Computed values

amorphous SiO2 with 4.1 OH per 100 Å² of surface, reaction O-[C3H9Si]* + Ru(EtCp)2 → O-Ru(EtCp)* + [C3H9Si]EtCp (Ru(EtCp)2 = bis(ethylcyclopentadienyl)ruthenium) at a full inhibitor layer of (dimethylamino)trimethylsilane (bound by SiMe3(NMe2) + H* → SiC3H9* + C2H7N; 2.8 per nm²), less one molecule per cell,, cell footprint 1.45 nm², gas pressure set to 10 Pa / transition-state theory on optB88-vdW//r2SCAN+rVV10 (remark: not checked against measurements; a higher saddle may lie on the way; from a constrained structure, not a true saddle; one patch of a glass that a learned potential made; the slab has a lower form; with estimated vibrations) / log10 of the rate constant of the reaction from the adsorbed state in s⁻¹ (250 °C): -26.6
amorphous Si3N4 with 4.3 NH2 and 4.3 NH per 100 Å² of surface, reaction [C2F3O2]* + MoO2Cl2 → Cl* + [C2F3O2]MoO2Cl at a full inhibitor layer of CF3COOH (bound by CF3COOH + NH2* → C2O2F3* + NH3; 3.4 per nm²), less one molecule per cell,, cell footprint 1.16 nm², gas pressure set to 10 Pa / transition-state theory on ωB97M-V//r2SCAN+rVV10 (remark: not checked against measurements; its edge-sharing tetrahedra may be unusually reactive; one patch of a glass that a learned potential made; the slab has a lower form; with estimated vibrations) / log10 of the rate constant of the reaction from the adsorbed state in s⁻¹ (400 °C): -1.5